Simulation summary

Within HSE06, a Mn atom occupying an Al lattice site (MnAl) in alpha-Al2O3 (net charge: +1, number of unpaired electrons: 3) is found to have a d_Mn–O (3 nearest O) of 1.86 Å, a Mn–O bond-stretching force constant (3 nearest O neighbours) of 9.1 eV/Å², an interatomic distance r between Mn and its 4th–6th closest O atoms of 1.92 Å and a bond-stretching force constant k between Mn and its 4th through 6th closest O atoms of 6.1 eV/Å².